{"formula": "rhombohedral YPd3Pt2", "sg": "R-3m", "xc": "r²SCAN", "average Bader charge of Y [e]": 1.75, "average Bader charge of Pd [e]": -0.37, "average Bader charge of Pt [e]": -0.32}